Computed values

- barium tin lead oxide (Ba2SnPbO6) [R3]: LDA (remark: doubtful: it includes the strain energy of another functional's geometry) enthalpy of mixing ΔH_mix from the R-3 end members BaSnO3 and BaPbO3 1.405 meV per atom